Relaxed structures from a DFT study of N on O's site near the interface of SiO2 on Si3N4

They can include metastable forms and reference structures, such as a clean host or a free molecule. Learned potentials proposed many of the starting structures, and made any amorphous part.

A periodic cell (H11N82O74Si97, net moment 1 μB), relaxed in r2SCAN:
264
Lattice="11.3 0 0 0 11.3 0 0.0291 0.0511 25.4063" pbc="T T T"
O 6.303 10.155 0.142
N 1.79 6.474 0.335
Si 6.875 8.637 0.251
Si 3.212 9.737 0.307
O 10.514 10.596 0.306
O 8.99 5.913 0.353
N 10.716 7.87 0.418
Si 9.628 2.256 0.672
O 4.994 5.935 0.792
N 4.184 8.374 0.817
O 11.085 2.945 0.913
N 1.671 9.271 0.87
Si 1.157 2.018 1.039
Si 6.123 4.808 1.08
N 3.772 11.155 1.086
N 8.304 3.105 1.284
Si 3.477 3.835 1.321
Si 5.506 10.924 1.283
Si 10.005 6.62 1.399
N 6.264 1.052 1.613
O 2.556 2.542 1.664
N 5.086 3.523 1.725
N 9.259 0.87 1.811
N 6.629 7.977 1.835
Si 10.621 11.131 1.871
N 11.2 5.508 1.99
Si 1.522 6.134 1.957
Si 7.775 1.603 2.069
N 0.678 0.886 2.204
N 2.714 4.967 2.333
N 7.111 5.29 2.427
Si 5.029 8.425 2.376
Si 1.3 9.193 2.568
Si 5.518 2.167 2.725
Si 8.038 3.9 2.796
N 10.978 9.774 2.844
N 5.204 10.065 2.801
N 9.151 7.111 2.895
H 10.264 9.059 2.942
Si 3.753 11.026 2.883
Si 7.395 6.932 2.953
N 1.473 7.543 3.071
N 7.077 2.555 3.409
Si 10.98 4.614 3.445
H 3.623 6.893 3.469
N 2.381 10.183 3.505
N 4.304 1.272 3.631
N 0.88 3.425 3.735
N 9.493 3.843 3.73
N 4.404 7.49 3.69
Si 0.709 1.693 3.821
Si 2.384 4.244 3.848
H 9.721 1.852 4.081
N 10.464 1.273 4.439
Si 9.659 6.716 4.533
N 11.163 5.991 4.636
N 6.828 7.378 4.585
N 2.419 5.669 4.733
Si 1.343 6.918 4.722
N 1.956 1.137 4.901
N 3.434 3.522 4.992
Si 3.522 1.859 5.106
N 8.441 5.546 5.114
Si 1.892 10.709 5.093
H 7.415 2.451 5.204
Si 5.243 7.206 5.16
Si 9.033 4.01 5.452
N 0.326 10.396 5.665
Si 10.282 0.299 5.773
N 9.27 7.77 5.85
Si 7.789 6.836 5.926
N 8.069 2.697 5.959
Si 3.31 4.983 5.962
N 4.87 5.66 6.022
N 1.849 7.695 6.214
N 3.074 10.135 6.232
N 8.919 10.672 6.272
H 10.864 4.979 6.364
H 5.556 10.671 6.403
N 10.182 4.284 6.648
N 5.065 8.269 6.56
N 4.175 1.527 6.684
Si 3.354 8.515 6.798
Si 9.295 9.074 6.896
Si 4.286 11.122 6.961
N 10.74 0.844 7.304
N 2.28 5.16 7.374
Si 5.796 5.261 7.435
N 7.008 6.544 7.403
Si 0.361 10.629 7.372
Si 7.472 2.477 7.55
N 6.066 3.533 7.649
Si 1.825 6.784 7.742
N 7.698 9.152 7.751
Si 7.985 10.888 7.751
N 6.8 0.858 7.918
Si 6.33 8.127 7.859
N 10.762 9.279 7.952
N 1.635 0.196 8.146
Si 4.677 2.54 8.089
Si 10.256 3.783 8.242
N 0.591 3.146 8.273
N 3.165 7.679 8.327
Si 0.533 1.483 8.407
N 8.93 2.704 8.508
Si 1.96 4.053 8.634
N 4.222 10.831 8.691
N 3.27 3.079 8.887
N 4.904 5.532 8.853
N 0.581 6.941 8.945
Si 5.667 0.359 9.237
N 8.881 11.161 9.193
Si 0.238 8.597 9.303
Si 4.296 7.005 9.446
Si 2.601 10.954 9.434
N 5.617 8.136 9.47
Si 9.406 1.459 9.599
N 10.221 4.845 9.589
H 5.274 4.971 9.613
N 5.103 1.849 9.712
N 1.697 9.535 9.872
N 11.091 1.26 9.972
H 9.366 4.826 10.126
N 1.707 4.818 10.17
Si 0.244 5.728 10.207
N 6.47 10.638 10.302
Si 3.574 2.286 10.423
N 2.42 0.98 10.672
Si 8.055 11.169 10.683
Si 5.865 9.13 10.849
N 10.9 8.679 10.894
N 8.437 1.572 10.994
N 3.862 6.485 11.04
H 8.791 7.043 11.045
Si 0.653 0.852 11.374
Si 2.925 5.011 11.358
Si 1.173 9.203 11.47
N 3.679 3.469 11.717
N 11.16 6.242 11.842
Si 9.969 7.535 11.771
O 7.038 8.732 11.938
N 4.462 9.173 11.917
N 8.706 10.744 12.239
Si 3.762 7.633 12.323
N 0.948 10.668 12.281
N 2.032 8.001 12.405
Si 9.082 1.159 12.503
N 10.785 1.588 12.598
O 2.227 5.402 12.786
O 5.625 4.737 12.938
Si 1.145 6.601 12.939
Si 7.434 9.931 13.009
N 6.087 11.06 13.042
Si 4.542 3.536 13.259
N 9.619 8.159 13.327
Si 4.606 10.244 13.321
H 10.187 8.979 13.521
O 3.26 11.132 13.533
O 5.419 2.241 13.608
O 8.05 1.619 13.698
N 4.658 7.047 13.76
Si 1.698 10.741 13.807
Si 6.015 5.96 13.925
O 7.466 6.746 13.913
Si 6.511 1.136 13.975
Si 0.127 1.885 14.128
O 1.235 3.053 14.157
O 0.828 6.866 14.52
Si 8.423 7.942 14.532
O 0.903 0.552 14.636
O 3.619 3.756 14.622
O 1.522 9.413 14.68
N 7.569 9.437 14.658
N 4.841 9.542 14.905
O 10.285 2.222 15.198
O 6.194 5.159 15.34
Si 4.512 7.913 15.252
Si 2.263 3.277 15.405
O 6.386 0.52 15.489
Si 1.524 8.007 15.46
Si 6.282 10.178 15.642
O 3.044 7.612 15.839
O 9.138 7.776 15.971
O 2.463 1.856 16.222
O 5.629 7.399 16.342
O 1.505 4.322 16.445
Si 6.342 5.977 16.725
Si 10.258 1.979 16.79
O 10.501 5.777 16.822
O 0.804 8.232 16.88
O 8.79 1.443 17.124
O 0.118 0.968 17.248
Si 9.319 6.794 17.24
Si 1.72 0.888 17.347
O 7.834 6.118 17.341
O 6.156 9.929 17.251
Si 0.197 4.641 17.4
O 1.986 10.564 17.452
O 10.548 3.351 17.565
O 5.493 5.135 17.779
Si 1.213 9.261 18.081
O 4.705 2.735 18.305
O 7.296 3.19 18.43
Si 7.994 1.733 18.491
Si 5.84 10.734 18.629
O 6.851 0.659 18.708
O 2.278 1.558 18.718
Si 5.829 3.841 18.685
O 9.695 7.511 18.66
O 11.091 9.727 18.713
O 4.384 0.127 18.775
O 0.601 5.094 18.884
Si 3.844 1.621 19.11
O 2.083 8.419 19.185
Si 9.996 8.857 19.538
O 9.059 1.501 19.679
O 8.573 9.578 19.773
O 6.044 9.809 19.949
N 5.847 4.635 20.182
O 3.809 6.58 20.201
Si 0.746 4.984 20.488
Si 2.486 7.493 20.472
O 3.958 2.131 20.639
O 1.875 3.844 20.712
O 1.294 6.463 20.919
Si 7.387 9.847 20.863
O 10.637 8.761 21.04
Si 4.84 5.664 21.079
Si 8.974 1.004 21.216
O 10.666 4.549 21.277
O 7.669 0.042 21.477
Si 3.163 3.254 21.488
O 10.244 0.075 21.59
O 2.869 8.479 21.711
O 8.965 2.42 22.008
O 4.055 4.532 21.958
O 5.724 6.649 21.987
O 7.31 8.738 22.04
Si 10.844 9.975 22.129
Si 10.046 3.557 22.445
O 1.117 10.291 22.382
O 2.673 2.462 22.785
Si 6.805 7.431 22.883
O 11.289 2.682 22.979
Si 2.185 9.222 22.962
O 8.065 6.473 23.258
O 10.122 9.468 23.481
Si 1.416 2.936 23.655
O 9.333 4.331 23.685
O 1.463 4.62 23.721
O 1.271 8.154 23.782
O 3.676 6.555 24.001
O 3.223 9.833 24.061
Si 8.32 5.361 24.424
N 6.116 7.799 24.407
Si 2.54 5.509 24.57
H 9.523 1.823 24.707
O 1.516 1.881 24.885
O 6.911 4.763 25.013
Si 4.702 7.178 25.134
Si 9.963 9.276 25.074
O 3.355 4.243 25.178
Si 1.072 7.994 25.374
O 8.445 8.9 25.356

A periodic cell (H11N82O74Si97, charge +1), relaxed in r2SCAN:
264
Lattice="11.3 0 0 0 11.3 0 0.0291 0.0511 25.4063" pbc="T T T"
O 6.307 10.149 0.14
Si 6.883 8.632 0.244
N 1.798 6.474 0.332
Si 3.213 9.733 0.299
O 10.525 10.593 0.302
O 8.985 5.908 0.363
N 10.721 7.869 0.421
Si 9.638 2.249 0.655
O 4.995 5.941 0.802
N 4.189 8.372 0.816
O 11.084 2.948 0.925
N 1.675 9.268 0.87
Si 1.159 2.021 1.036
Si 6.117 4.807 1.073
N 3.774 11.149 1.088
N 8.305 3.089 1.26
Si 3.479 3.834 1.317
Si 5.506 10.917 1.274
Si 10.013 6.617 1.389
N 6.26 1.045 1.606
O 2.554 2.546 1.674
N 5.087 3.521 1.728
N 9.268 0.865 1.815
N 6.637 7.977 1.841
Si 1.534 6.137 1.949
Si 10.63 11.124 1.86
Si 7.776 1.589 2.047
N 11.209 5.514 1.99
N 0.677 0.89 2.207
N 2.723 4.97 2.335
N 7.113 5.278 2.428
Si 5.032 8.419 2.368
Si 1.306 9.192 2.562
Si 5.521 2.162 2.717
Si 8.04 3.882 2.761
N 10.983 9.774 2.847
N 5.204 10.059 2.8
Si 7.405 6.918 2.932
N 9.155 7.09 2.912
H 10.269 9.057 2.925
Si 3.755 11.024 2.879
N 1.484 7.544 3.07
N 7.089 2.544 3.396
Si 10.985 4.623 3.435
H 3.65 6.867 3.457
N 2.384 10.183 3.505
N 4.308 1.268 3.631
N 0.878 3.434 3.742
N 9.484 3.868 3.713
N 4.421 7.475 3.69
Si 0.709 1.701 3.814
Si 2.388 4.246 3.843
H 9.689 1.713 3.969
N 10.467 1.295 4.451
Si 9.681 6.73 4.545
N 11.176 5.994 4.645
N 6.848 7.299 4.601
N 2.43 5.67 4.736
Si 1.357 6.922 4.713
N 1.952 1.142 4.902
N 3.433 3.519 4.995
Si 3.524 1.855 5.101
Si 1.892 10.713 5.084
H 7.404 2.427 5.194
N 8.505 5.538 5.22
Si 5.245 7.165 5.158
Si 9.045 3.948 5.42
N 0.329 10.395 5.666
Si 10.285 0.299 5.767
N 9.271 7.788 5.856
N 8.054 2.676 5.952
Si 3.306 4.973 5.964
N 4.87 5.65 6.038
Si 7.81 6.841 5.97
N 1.853 7.7 6.21
N 3.078 10.141 6.228
H 10.918 4.903 6.305
N 8.92 10.682 6.278
H 5.555 10.646 6.426
N 10.223 4.225 6.609
N 5.068 8.244 6.556
N 4.181 1.525 6.681
Si 3.348 8.525 6.786
Si 9.303 9.091 6.907
Si 4.285 11.124 6.97
N 10.749 0.856 7.292
N 2.273 5.165 7.373
N 7.008 6.547 7.43
Si 0.37 10.636 7.369
Si 7.46 2.476 7.548
Si 5.796 5.258 7.456
N 6.061 3.533 7.652
Si 1.822 6.794 7.737
N 7.701 9.158 7.755
Si 7.984 10.897 7.758
N 6.796 0.861 7.922
Si 6.34 8.13 7.886
N 10.763 9.295 7.956
Si 4.668 2.539 8.09
N 1.635 0.204 8.15
Si 10.236 3.798 8.245
N 0.57 3.164 8.273
N 3.173 7.687 8.32
Si 0.528 1.486 8.406
N 8.919 2.718 8.503
Si 1.959 4.069 8.641
N 4.218 10.834 8.697
N 3.255 3.077 8.881
N 4.896 5.535 8.863
N 0.584 6.953 8.938
Si 5.661 0.364 9.247
N 8.882 11.178 9.196
Si 0.239 8.608 9.307
Si 2.6 10.964 9.443
Si 4.296 7.011 9.46
N 5.615 8.143 9.48
Si 9.396 1.48 9.608
N 10.202 4.884 9.562
H 5.249 4.968 9.627
N 5.093 1.855 9.71
N 1.702 9.537 9.868
N 11.09 1.284 9.968
H 9.347 4.874 10.101
N 1.694 4.822 10.17
Si 0.238 5.747 10.206
N 6.472 10.642 10.298
Si 3.567 2.294 10.43
N 2.412 0.991 10.672
Si 8.052 11.18 10.694
N 10.901 8.688 10.892
Si 5.863 9.14 10.866
N 8.432 1.585 10.998
N 3.848 6.492 11.042
H 8.786 7.062 11.037
Si 0.647 0.863 11.387
Si 2.915 5.015 11.367
Si 1.175 9.207 11.475
N 3.671 3.477 11.715
N 11.152 6.254 11.834
Si 9.959 7.549 11.775
O 7.044 8.742 11.938
N 4.458 9.178 11.918
N 8.705 10.756 12.243
Si 3.76 7.638 12.333
N 0.95 10.676 12.275
N 2.026 8.002 12.4
Si 9.079 1.172 12.514
N 10.784 1.601 12.595
O 2.21 5.404 12.786
O 5.614 4.745 12.932
Si 1.135 6.608 12.944
Si 7.436 9.938 13.021
N 6.087 11.065 13.039
Si 4.539 3.543 13.267
N 9.611 8.168 13.328
Si 4.606 10.25 13.331
H 10.197 8.97 13.543
O 3.258 11.137 13.527
O 5.414 2.243 13.598
O 8.043 1.63 13.699
N 4.651 7.051 13.759
Si 1.698 10.746 13.811
Si 6.013 5.964 13.924
O 7.459 6.756 13.899
Si 6.505 1.141 13.98
Si 0.125 1.895 14.136
O 1.235 3.057 14.156
O 0.816 6.875 14.518
Si 8.417 7.942 14.538
O 0.893 0.553 14.629
O 3.614 3.762 14.621
O 1.52 9.412 14.668
N 7.567 9.441 14.664
N 4.841 9.543 14.907
O 10.276 2.223 15.197
O 6.2 5.161 15.332
Si 4.508 7.914 15.258
Si 2.26 3.278 15.414
O 6.379 0.522 15.489
Si 1.517 8.012 15.466
Si 6.28 10.18 15.655
O 3.037 7.612 15.834
O 9.134 7.767 15.969
O 2.46 1.853 16.216
O 5.628 7.395 16.336
O 1.501 4.323 16.447
Si 6.34 5.971 16.726
Si 10.251 1.977 16.793
O 10.499 5.776 16.826
O 0.796 8.239 16.88
O 8.786 1.437 17.126
O 0.117 0.967 17.238
Si 9.315 6.79 17.246
Si 1.718 0.888 17.349
O 7.829 6.116 17.343
O 6.152 9.927 17.257
Si 0.193 4.639 17.407
O 1.984 10.564 17.448
O 10.545 3.348 17.564
O 5.475 5.116 17.756
Si 1.21 9.265 18.086
O 4.704 2.734 18.317
O 7.292 3.191 18.418
Si 7.987 1.736 18.491
Si 5.835 10.735 18.637
O 6.849 0.656 18.711
O 2.275 1.562 18.715
Si 5.829 3.845 18.704
O 9.691 7.514 18.66
O 11.088 9.732 18.715
O 4.378 0.123 18.775
O 0.6 5.089 18.89
Si 3.842 1.619 19.113
O 2.081 8.417 19.183
Si 9.992 8.859 19.537
O 9.052 1.506 19.681
O 8.571 9.58 19.777
O 6.039 9.807 19.956
N 5.852 4.636 20.178
O 3.813 6.582 20.2
Si 0.748 4.983 20.494
Si 2.491 7.49 20.468
O 3.946 2.113 20.648
O 1.869 3.839 20.724
O 1.298 6.462 20.922
Si 7.385 9.849 20.865
O 10.636 8.763 21.039
Si 4.858 5.656 21.057
Si 8.967 1.006 21.217
O 10.666 4.552 21.287
O 7.666 0.042 21.483
Si 3.169 3.252 21.486
O 10.239 0.079 21.594
O 2.868 8.482 21.707
O 8.963 2.419 22.016
O 4.055 4.537 21.952
O 5.724 6.643 21.993
O 7.313 8.739 22.046
Si 10.84 9.979 22.123
Si 10.045 3.555 22.445
O 1.112 10.296 22.389
O 2.684 2.47 22.795
Si 6.808 7.426 22.872
O 11.287 2.678 22.985
Si 2.184 9.224 22.953
O 8.073 6.474 23.263
O 10.118 9.464 23.478
Si 1.417 2.935 23.648
O 9.339 4.323 23.7
O 1.46 4.619 23.729
O 1.273 8.154 23.779
O 3.682 6.553 24
O 3.224 9.83 24.059
Si 8.323 5.359 24.42
N 6.126 7.79 24.409
Si 2.545 5.506 24.56
H 9.548 1.797 24.698
O 1.516 1.884 24.888
O 6.912 4.764 25.017
Si 4.708 7.175 25.126
Si 9.967 9.274 25.066
O 3.363 4.245 25.179
Si 1.076 7.991 25.366
O 8.456 8.902 25.381

A periodic cell (H11N82O74Si97, charge +1), relaxed in r2SCAN:
264
Lattice="11.3 0 0 0 11.3 0 0.0291 0.0511 25.4063" pbc="T T T"
O 6.321 10.169 0.142
O 9.022 5.934 0.343
Si 6.895 8.656 0.269
Si 3.234 9.758 0.315
O 10.536 10.613 0.29
N 1.827 6.518 0.353
N 10.735 7.887 0.419
Si 9.648 2.27 0.657
O 5.023 5.935 0.761
N 4.205 8.384 0.807
O 11.115 2.952 0.867
N 1.693 9.299 0.876
Si 1.191 2.037 1.022
Si 6.158 4.812 1.063
N 3.794 11.174 1.087
N 8.328 3.125 1.272
Si 3.499 3.855 1.324
Si 5.527 10.94 1.286
Si 10.027 6.636 1.408
N 6.287 1.066 1.606
O 2.583 2.56 1.662
N 5.112 3.534 1.703
N 9.282 0.888 1.789
N 6.643 7.985 1.837
Si 10.644 11.15 1.859
N 11.225 5.52 1.986
Si 1.545 6.156 1.973
Si 7.798 1.621 2.059
N 0.702 0.904 2.182
N 2.739 4.986 2.335
N 7.135 5.303 2.41
Si 5.044 8.436 2.383
Si 1.319 9.213 2.578
Si 5.539 2.181 2.719
Si 8.063 3.915 2.792
N 10.995 9.795 2.833
N 5.221 10.077 2.799
N 9.167 7.121 2.896
Si 3.772 11.044 2.888
Si 7.411 6.939 2.959
H 10.278 9.09 2.963
N 1.487 7.562 3.08
N 7.099 2.572 3.397
Si 11 4.625 3.446
H 3.632 6.906 3.472
N 2.402 10.199 3.507
N 4.325 1.289 3.628
N 0.899 3.433 3.723
N 9.514 3.85 3.726
N 4.418 7.5 3.689
Si 0.728 1.701 3.815
Si 2.402 4.253 3.849
H 9.743 1.863 4.082
N 10.483 1.269 4.425
Si 9.671 6.72 4.538
N 11.177 5.998 4.633
N 6.838 7.381 4.586
N 2.431 5.678 4.734
Si 1.354 6.927 4.733
N 1.973 1.145 4.896
N 3.448 3.53 4.992
Si 3.538 1.868 5.109
N 8.449 5.548 5.105
Si 1.907 10.717 5.1
H 7.421 2.455 5.205
Si 5.253 7.211 5.166
Si 9.043 4.011 5.45
N 0.339 10.397 5.662
Si 10.293 0.299 5.767
Si 7.798 6.834 5.928
N 9.28 7.768 5.854
N 8.076 2.699 5.956
Si 3.319 4.99 5.966
N 4.88 5.664 6.025
N 1.858 7.698 6.224
N 3.084 10.136 6.235
N 8.928 10.67 6.268
H 10.873 4.98 6.369
H 5.564 10.672 6.406
N 10.189 4.285 6.647
N 5.073 8.271 6.565
N 4.184 1.529 6.686
Si 3.362 8.518 6.81
Si 9.302 9.074 6.899
Si 4.295 11.123 6.966
N 10.748 0.844 7.299
N 2.288 5.16 7.376
Si 5.804 5.261 7.439
N 7.017 6.543 7.405
Si 0.366 10.627 7.372
Si 7.478 2.476 7.549
N 6.073 3.532 7.65
N 7.704 9.152 7.75
Si 7.991 10.887 7.746
Si 1.833 6.784 7.75
N 6.804 0.856 7.92
Si 6.338 8.125 7.865
N 10.768 9.278 7.953
Si 4.686 2.539 8.094
N 1.637 0.191 8.152
Si 10.262 3.779 8.24
N 0.597 3.144 8.27
N 3.173 7.677 8.337
Si 0.537 1.48 8.407
N 8.935 2.7 8.506
Si 1.967 4.049 8.634
N 4.225 10.828 8.695
N 3.276 3.075 8.891
N 4.911 5.528 8.858
N 0.585 6.939 8.948
Si 5.671 0.354 9.243
N 8.886 11.155 9.191
Si 0.239 8.594 9.309
Si 2.603 10.949 9.439
Si 4.303 6.999 9.455
N 5.622 8.131 9.477
Si 9.405 1.456 9.599
N 10.225 4.839 9.587
H 5.285 4.966 9.616
N 5.109 1.845 9.717
N 1.697 9.531 9.882
N 11.091 1.262 9.972
H 9.368 4.825 10.121
N 1.714 4.814 10.17
Si 0.247 5.721 10.204
N 6.469 10.629 10.312
Si 3.577 2.279 10.424
N 2.422 0.975 10.679
Si 8.057 11.158 10.678
N 10.897 8.669 10.902
Si 5.864 9.12 10.858
N 8.429 1.562 10.991
H 8.788 7.028 11.041
N 3.87 6.477 11.055
Si 0.651 0.85 11.373
Si 2.929 5.004 11.36
Si 1.169 9.197 11.478
N 3.683 3.461 11.723
N 11.16 6.229 11.839
Si 9.965 7.517 11.77
O 7.037 8.713 11.946
N 4.465 9.154 11.939
N 8.701 10.734 12.24
Si 3.757 7.618 12.341
N 0.937 10.668 12.284
N 2.027 7.995 12.423
Si 9.07 1.15 12.5
N 10.769 1.581 12.598
O 2.228 5.393 12.79
Si 1.139 6.586 12.935
O 5.624 4.713 12.998
Si 7.433 9.918 13.007
N 6.078 11.04 13.061
Si 4.53 3.514 13.268
N 9.604 8.119 13.337
Si 4.597 10.224 13.342
H 10.171 8.94 13.537
O 5.396 2.215 13.632
O 3.239 11.091 13.572
O 8.039 1.609 13.698
N 4.635 7.03 13.803
Si 1.665 10.732 13.815
Si 6.504 1.121 13.983
Si 5.981 5.935 13.991
O 7.436 6.708 13.989
Si 0.099 1.893 14.124
O 1.195 3.073 14.147
O 0.806 6.836 14.518
Si 8.41 7.918 14.544
O 0.886 0.564 14.643
O 3.598 3.739 14.628
O 1.428 9.407 14.683
N 7.574 9.421 14.655
N 4.845 9.529 14.936
O 10.257 2.249 15.198
Si 4.48 7.91 15.286
Si 2.224 3.301 15.386
O 6.115 5.148 15.433
Si 1.475 7.995 15.448
O 6.394 0.505 15.503
Si 6.302 10.16 15.636
O 2.998 7.642 15.853
O 9.105 7.77 15.997
O 2.376 1.89 16.236
O 1.501 4.38 16.417
O 5.549 7.386 16.428
Si 10.207 2.022 16.787
Si 6.288 5.98 16.802
O 10.453 5.77 16.859
O 0.747 8.191 16.876
O 8.697 1.617 17.136
O 11.303 0.931 17.23
Si 1.608 0.863 17.281
Si 9.278 6.798 17.268
O 6.241 9.897 17.253
Si 0.206 4.668 17.388
O 7.79 6.126 17.396
O 1.91 10.548 17.358
O 10.61 3.35 17.591
O 5.484 5.165 17.943
Si 1.15 9.265 18.028
O 4.562 2.721 18.329
Si 7.94 1.78 18.539
O 4.362 0.046 18.641
O 7.182 3.221 18.622
Si 5.857 10.712 18.596
O 6.802 0.691 18.71
O 2.185 1.456 18.691
O 9.657 7.517 18.691
O 11.046 9.742 18.681
Si 5.681 3.793 18.75
O 0.659 5.126 18.864
Si 3.754 1.487 19.03
O 2.04 8.475 19.167
Si 9.975 8.877 19.537
O 9.038 1.521 19.684
O 8.567 9.624 19.783
O 6.04 9.841 19.963
O 3.774 6.669 20.179
N 5.594 4.481 20.379
Si 0.78 5.019 20.461
Si 2.423 7.588 20.465
O 3.854 1.892 20.601
O 1.984 3.925 20.683
O 1.302 6.497 20.918
Si 7.391 9.903 20.873
Si 4.9 5.895 20.98
O 10.649 8.786 21.026
Si 8.988 1.031 21.227
O 10.724 4.551 21.245
Si 3.187 3.127 21.359
O 7.664 0.096 21.489
O 4.455 4.291 21.521
O 10.246 0.088 21.585
O 2.861 8.532 21.705
O 5.786 6.745 21.945
O 9.029 2.446 22.015
O 7.348 8.795 22.056
Si 10.847 9.99 22.13
Si 10.117 3.576 22.442
O 1.117 10.323 22.391
O 2.823 2.646 22.816
O 0.099 2.722 22.93
Si 6.876 7.497 22.913
Si 2.188 9.265 22.981
O 8.096 6.485 23.237
O 10.128 9.469 23.475
Si 1.493 3.026 23.663
O 9.404 4.371 23.666
O 1.491 4.706 23.692
O 1.296 8.176 23.79
O 3.716 6.55 23.97
O 3.241 9.866 24.062
Si 8.366 5.375 24.418
N 6.142 7.82 24.405
Si 2.553 5.559 24.594
H 9.533 1.85 24.685
O 1.593 1.943 24.86
O 6.948 4.778 24.986
Si 4.729 7.192 25.129
Si 9.979 9.29 25.075
O 3.341 4.267 25.179
O 8.46 8.906 25.344
Si 1.089 8.027 25.388
